Simulation summary

Zr5Bi in Cmmm | DFT (r2SCAN) | formation enthalpy: -0.2 eV/atom
CaPdGa2Si in Cmcm | DFT (r2SCAN) | formation enthalpy: -0.6 eV/atom
CdSn4(PO4)6 in R-3 | DFT (r2SCAN) | formation enthalpy: -2.2 eV/atom
filled skutterudite BaIr4As12 | DFT (r2SCAN) | formation enthalpy: -0.5 eV/atom
MnRh2Cu in P4/mmm | DFT (r2SCAN) | formation enthalpy: -0.1 eV/atom
SrCuP2O7 in P21/c | r²SCAN+U | formation enthalpy: -2.5 eV/atom
Ni6CuB2 in Immm | DFT (r2SCAN) | formation enthalpy: -0.1 eV/atom
La5Pb3S in P63/mcm | DFT (r2SCAN) | formation enthalpy: -1.2 eV/atom